DFT results

Q: What does MACE-MPA-0 (machine-learned potential) give for Na$_{3}$Ag$_{3}$Sb$_{2}$ (sodium silver antimonide) (R-3m) (-1% uniaxial strain along [0001])?
A: The elastic strain energy is 0.408 meV per atom and the uniaxial stress (tension positive) is -0.479 GPa.

Q: What does PET-OMat-S+D3(BJ) (machine-learned potential) give for cubic cesium potassium antimonide (-3% biaxial strain in the (001) plane)?
A: The elastic strain energy is 5.383 meV per atom and the mean biaxial stress (tension positive) is -0.754 GPa.

Task: estimate the PBEsol result for ZnS (zinc sulfide) (P3m1) (+1.8% shear strain between [0001] and [1-100]).
Answer: elastic strain energy 0.570 meV per atom and shear stress 0.528 GPa

Q: What does r²SCAN give for delafossite CuYO$_{2}$ (R-3m) (+4.5% shear strain between [11-20] and [1-100])?
A: The elastic strain energy is 5.974 meV per atom and the shear stress is 2.773 GPa.

Q: What does PBEsol give for TiPtSi (titanium platinum silicide) (F-43m) (+0.5% biaxial strain in the (001) plane)?
A: The elastic strain energy is 0.504 meV per atom and the mean biaxial stress (tension positive) is 1.089 GPa.

Q: What does r²SCAN give for TlKSeS (Ima2) (+2.25% uniaxial strain along [010])?
A: The elastic strain energy is 1.479 meV per atom and the uniaxial stress (tension positive) is 0.731 GPa.

Task: estimate the PET-OMAD-S (machine-learned potential) result for AuInTe$_{2}$ (gold indium telluride) (P1) (+1.6% biaxial strain in the (001) plane).
Answer: elastic strain energy 2.623 meV per atom and mean biaxial stress (tension positive) 0.852 GPa

Task: estimate the rev-vdW-DF2 result for rhombohedral boron nitride (+2% uniaxial strain along [11-20], other dimensions held).
Answer: elastic strain energy 9.311 meV per atom and uniaxial stress (tension positive) 16.88 GPa

Task: estimate the PET-OMAD-S+D3(BJ) (machine-learned potential) result for 21R-silicon carbide (+1.2% uniaxial strain along [1-100]).
Answer: elastic strain energy 2.042 meV per atom and uniaxial stress (tension positive) 5.325 GPa

Q: What does WC give for CsI2 (C2/m) (+6.75% shear strain between [010] and [100])?
A: The elastic strain energy is 1.810 meV per atom and the shear stress is 0.164 GPa.

Q: What does r²SCAN give for ordered In$_{0.6}$Al$_{0.4}$P$_{0.4}$Sb$_{0.6}$ (R3m) (+3% uniaxial strain along [1-100], other dimensions held)?
A: The elastic strain energy is 6.725 meV per atom and the uniaxial stress (tension positive) is 2.489 GPa.

Task: estimate the r²SCAN result for CuAu-ordered copper indium sulfide (P-4m2) (+2% biaxial strain in the (100) plane).
Answer: elastic strain energy 6.793 meV per atom and mean biaxial stress (tension positive) 2.531 GPa

Task: estimate the PBEsol result for kesterite SnZnAg$_{2}$Te$_{4}$ (+1.5% biaxial strain in the (001) plane).
Answer: elastic strain energy 1.930 meV per atom and mean biaxial stress (tension positive) 0.658 GPa

Task: estimate the Stillinger-Weber (force field) result for ordered ZnSe$_{0.125}$Te$_{0.875}$ (P3m1) (-2% biaxial strain in the (10-10) plane).
Answer: elastic strain energy 6.462 meV per atom and mean biaxial stress (tension positive) -1.947 GPa

Task: estimate the r²SCAN result for Cd5HgSe4Te2 (P3m1) (+4.5% uniaxial strain along [11-20]).
Answer: elastic strain energy 7.080 meV per atom and uniaxial stress (tension positive) 1.595 GPa

Q: What does HSE06 give for In$_{4}$NPAs$_{2}$ (P3m1) (+1.5% biaxial strain in the (10-10) plane)?
A: The elastic strain energy is 4.041 meV per atom and the mean biaxial stress (tension positive) is 1.764 GPa.

Task: estimate the Stillinger-Weber (force field) result for ordered Cd$_{0.4}$Zn$_{0.6}$S$_{0.6}$Se$_{0.4}$ (Imm2) (+2% biaxial strain in the (010) plane).
Answer: elastic strain energy 7.374 meV per atom and mean biaxial stress (tension positive) 2.536 GPa

Q: What does PBEsol+D3 give for Li$_{2}$TlGaTe$_{4}$ (lithium thallium gallium telluride) (I-4) (-2% uniaxial strain along [001])?
A: The elastic strain energy is 0.720 meV per atom and the uniaxial stress (tension positive) is -0.352 GPa.

Q: What does PBEsol give for tetragonal SrC2 (I4/mmm) (+0.5% biaxial strain in the (100) plane)?
A: The elastic strain energy is 0.380 meV per atom and the mean biaxial stress (tension positive) is 0.702 GPa.

Task: estimate the r²SCAN result for InHgPTe (R3m) (+3% biaxial strain in the (10-10) plane, other dimensions held).
Answer: elastic strain energy 19.71 meV per atom and mean biaxial stress (tension positive) 3.255 GPa

Q: What does r²SCAN give for ordered MgSe$_{0.5}$Te$_{0.5}$ (I-42d) (+1.2% biaxial strain in the (001) plane)?
A: The elastic strain energy is 1.088 meV per atom and the mean biaxial stress (tension positive) is 0.480 GPa.

Q: What does GAM give for MgO2 (Pa-3) (-4.5% biaxial strain in the (001) plane, other dimensions held)?
A: The elastic strain energy is 44.87 meV per atom and the mean biaxial stress (tension positive) is -17.60 GPa.

Q: What does PBEsol give for BiIn$_{2}$Pt$_{4}$Ti$_{4}$Sb (I-4) (+4.5% uniaxial strain along [110], other dimensions held)?
A: The elastic strain energy is 25.24 meV per atom and the uniaxial stress (tension positive) is 8.723 GPa.

Q: What does r²SCAN give for wurtzite beryllium telluride (-0.75% biaxial strain in the (11-20) plane)?
A: The elastic strain energy is 1.135 meV per atom and the mean biaxial stress (tension positive) is -1.058 GPa.